Calculated properties

| Formula | Case | Method | Remark | Reaction energy (from the free gas and the empty glass, negative if favourable) [eV] |
|---|---|---|---|---|
| glassy Al3O3N | reaction Al-N + H2 → Al-H + H-N of one molecule with one Al-N bond, at one 1.89 Å bond picked as typical, with the attacked Al bonded to 1 O and 3 N, and the leaving N to 4 Al at angles of 82°, 88° and 114° to the bond | rev-vdW-DF2 on r²SCAN+rVV10 geometries | the same calculation in r2SCAN+rVV10 missed its lab check on reaction energies; a learned potential made the glass; other bonds change too; the search is unsure in glasses with a metal; the attacked bond doesn't fully break | 1.64 |